When tetragonal CsLiMnTe₂ (I4̄m2, No. 119) is calculated with HSEsol (remark: not the ground state), the atomic volume is 31.9 Å3/atom.

We ran DFT-HSE06 on tetragonal Zr₄Hf₄SiGe₃ (I4mm, No. 107) (on the lattice of Zr4Ti4SiGe3) and found that its electronic DOS in a window of about ±0.4 eV centered on the Fermi energy is 0.491 states/eV per atom.

When cubic W₂Rh (Fd3̄m, No. 227) is calculated with HISS, the frequency of the lowest Γ-point optical mode (negative values denote imaginary frequencies) is 52.81 cm-1.

When tetragonal Pd₄GeSi (P4/mmm, No. 123) is calculated with PBEsol+DMFT, the largest screened d-shell local moment in the paramagnetic phase is 0.000 Bohr magnetons, the highest instantaneous on-site magnetic moment of the d electrons is 0.756 Bohr magnetons and the quasiparticle mass enhancement 1/Z is 1.020.

We ran DFT-r2SCAN on IrRuGe (P-62m) and found that its atomic volume is 14.6 Å3/atom.

We ran DFT-r2SCAN on tetragonal Li₂BeGeSe₄ (I4̄, No. 82) and found that its atomic volume is 21.6 Å3/atom.

When Sr2CaO2ClBr (I4mm) is calculated with MACE-MPA-0 (machine-learned potential), the incompressibility is 50 GPa.

When cubic RhPdCuAl (F4̄3m, No. 216) is calculated with r2SCAN+D3(BJ), the E_form is -0.65 eV atom⁻¹.

When Ti2W (P-3m1) is calculated with DFT-r2SCAN, the electronic DOS in a window of about ±0.2 eV centered on the Fermi energy is 1.332 states/eV per atom, the avg. Fermi velocity v_F is 2.895 10⁵ m/s, the unscreened plasma energy averaged over polarisation directions is 5.201 eV, the ω_p (basal plane) is 4.426 eV, the ħω_p,c is 6.480 eV and the direction-averaged resistivity scaling figure of merit (ρ_0λ) is 7.090 10⁻¹⁶ Ω m².

When monoclinic Na₂YSbSe₄ (P2/m, No. 10) is calculated with DFT-r2SCAN, the hole effective mass (harmonic mean over directions) is 0.415 m_e.

We ran DFT-HSE06 on tetragonal TiZn₂Si (P4/mmm, No. 123) (+2% biaxial strain in the (001) plane, other dimensions held) (remark: without LO-TO splitting) and found that its maximum zone-center phonon frequency (no LO-TO splitting) is 299 cm-1.

We ran r2SCAN+D3(BJ) on monoclinic IrSnSe₄ (C2/m, No. 12) (+1.6% biaxial strain in the (100) plane, other dimensions held) (remark: without LO-TO splitting) and found that its maximum zone-center phonon frequency (no LO-TO splitting) is 212 cm-1.

When tetragonal Ba₂HfSe₄ (I4/mmm, No. 139) is calculated with DFT-HSE06, the theoretical E_gap is 1.17 eV.

We ran DFT-r2SCAN on CrZnAl2 (I-4m2) (remark: doubtful: a missing or small moment may come from starting with too little spin, or none) and found that its E_form is -0.04 eV atom⁻¹.

Experiment gives BiAsO4 (tetrarooseveltite, scheelite type, I41/a) a refractive index of 2.2 (at 589 nm, mean index). When orthorhombic BiAsO₄ (Pbcn, No. 60) is calculated with DFT-PBEsol, the average high-frequency dielectric constant is 5.381 and the zero-frequency electronic refractive index (directional average) is 2.320.

When tetragonal Sc₂RuNi (P4/mmm, No. 123) (at 20 GPa) is calculated with DFT-PBEsol, the frequency of the lowest Γ-point optical mode (negative values denote imaginary frequencies) is 170.4 cm-1.